At the r²SCAN+rVV10 level, MnLuRbS₃ in Cmcm, No. 63 shows an electron density of states mass of 4.5 m_e, an effective density of conduction states at 300 K of 2.4e+20 per cm³, a distance to the next conduction band of its spin of 0.04 eV, a hole mass of 3.9 m_e, a hole density of states mass of 7.2 m_e and an effective density of valence states at 300 K of 4.8e+20 per cm³.